formula	symmetry	method	remark	relative energy vs. the F-43m polymorph [meV atom⁻¹]
InAuZr	P63/mmc, hexagonal	HSE06	doubtful: it includes the strain energy of another functional's geometry	91.59